First-principles data

r2SCAN+rVV10 gives the band of the antisymmetric C-H stretch of CH3 bonded to Si (6 modes per cell) at the reacting site after the step O-H* + SiMe3(NMe2) → O-SiMe3* + HNMe2 on amorphous Al2O3 with 7.2 OH per nm² (1.1 nm² cell) (remark: such values missed their lab check in r2SCAN+rVV10; one small patch, and a learned potential made the glass; the product may have lower forms) a harmonic band position averaged over modes with intensities as weights of 3089 cm-1, a ν_anh (Morse estimate) of 2961 cm-1 and a ν̃_harm with H replaced by ²H of 2284 cm-1. HSE06 at r2SCAN's lattice predicts that C_O-F_i in α-quartz silicon(IV) oxide (charge +1, C1 symmetry, local vibrational mode: the 2nd highest of 2, an asymmetric Si-C-Si stretch, in a phonon gap) (remark: its lab check passed, but had no case like this) has a harmonic wavenumber of 962 cm-1. PBEsol predicts that the band of the antisymmetric Si-Cl stretch of Cl bonded to Si (2 modes per cell) at the reacting site after the step SiHCl3(g) → SiCl3* + H* (at the two atoms of one dimer (bare Si and bare Si)) on bare Si(001) slab with the (2×1) reconstruction (A_cell = 2.4 nm²) (remark: the product may have lower forms) has a harmonic band position averaged over modes with intensities as weights of 554 cm-1. RPBE at r2SCAN's lattice predicts that Ge on Si's site next to interstitial H in 4H-SiC (P63mc) (4H polytype, charge +1, Cs symmetry, local vibrational mode: the 2nd highest of 2, a bend or wag of H across its bond to C) has a harmonic wavenumber of 923 cm-1. r2SCAN+rVV10 gives the band of the bend of NH bonded to two Si (mixed with the antisymmetric Si-N stretch of NH bonded to two Si; one mode per cell) at the reacting site after the step N-H* + Hf(NMe2)4 → N-Hf(NMe2)3* + HNMe2 on β-Si3N4(0001) with 6.0 NH2/nm² and 6.0 NH/nm² (A_cell = 1.5 nm²) (remark: such values missed their lab check in r2SCAN+rVV10; the product may have lower forms) a harmonic wavenumber of 1155 cm-1 and a ν̃_harm with H replaced by ²H of 1044 cm-1. rev-vdW-DF2 gives the band of the bend of OH bonded to two Hf (mixed with the Hf-O stretch of OH bonded to two Hf; the 2nd highest in wavenumber of 3 such; one mode per cell) at the reacting site before the step O-HfCl3* + H2O → O-HfCl2(OH)* + HCl (earlier: HfCl4 binds at O-H and loses Cl as HCl) on hydroxylated monoclinic HfO2(-111), with 2.3 terminal OH and 2.3 bridging OH per nm² (1.3 nm² cell) (remark: such values missed their lab check in r2SCAN+rVV10; less sure, as it couples to atoms that were held) a harmonic wavenumber of 592 cm-1. rev-vdW-DF2 gives the band of the skeletal bend at Mo bonded to Cl and three O (mixed with the skeletal bend at In bonded to six O; 3 modes per cell) at the reacting site after the step O-H* + MoO2Cl2 → O-MoO2Cl* + HCl on hydroxylated bixbyite In2O3(111), with 3.4 bridging OH per nm² (1.8 nm² cell) (remark: such values missed their lab check in r2SCAN+rVV10; the product may have lower forms) a harmonic band position averaged over modes with intensities as weights of 327 cm-1. PBEsol predicts that H_i in 2H-tungsten(IV) sulfide (P63/mmc) (2H polytype, at the measured lattice, charge 0, Cs symmetry, local vibrational mode: the highest of 4, mainly a stretch of S-H) (remark: rough, as the stretch pulls hard on its neighbours) has a harmonic wavenumber of 1532 cm-1. ωB97X-D3(BJ) gives gaseous In(NCO)⁻ (doublet, anion of: (isocyanato)indium) a harmonic frequency ω_1 (of 6 modes, lowest first) of 31 cm-1, a harmonic frequency ω_2 (of 6 modes, lowest first) of 225 cm-1, a harmonic frequency ω_3 (of 6 modes, lowest first) of 650 cm-1, a harmonic frequency ω_4 (of 6 modes, lowest first) of 663 cm-1, a harmonic frequency ω_5 (of 6 modes, lowest first) of 1366 cm-1 and a harmonic frequency ω_6 (of 6 modes, lowest first) of 2289 cm-1. r2SCAN+rVV10 predicts that the band of the antisymmetric Si-H stretch of SiH3 bonded to Si (one mode per cell) at the reacting site after the step Si2H6(g) → Si2H5* + H* (at neighbouring atoms of two dimers in one row (bare Ge and bare Ge)) on bare Ge(001) slab with the (2×1) reconstruction (A_cell = 2.6 nm²) (remark: the product may have lower forms) has a harmonic wavenumber of 2218 cm-1, a ν_anh (Morse estimate) of 2142 cm-1 and a ν̃_harm with H replaced by ²H of 1601 cm-1. r2SCAN+rVV10 gives a loss peak (mostly the Ga-H stretch of GaH bonded to three N) in the infrared difference spectrum (after less before, reacting groups only, field normal to the surface, 20 cm-1 line width) of the step H* + H* → H2(g) (at two bonded surface atoms (Ga-H and N-H)) on otherwise clean GaN(10-10) (1.3 nm² cell) (remark: the product may have lower forms) a harmonic wavenumber of 1985 cm-1. r2SCAN+rVV10 gives the band of the symmetric C-H stretch of CH3 bonded to N (4 modes per cell) at the reacting site after the step Hf(NMe2)4 → Hf(NMe2)3* + NMe2* on bare Ru(0001) (1.0 nm² cell) (remark: such values missed their lab check in r2SCAN+rVV10; the product may have lower forms) a harmonic band position averaged over modes with intensities as weights of 2910 cm-1, a ν_anh (Morse estimate) of 2771 cm-1 and a ν̃_harm with H replaced by ²H of 2090 cm-1.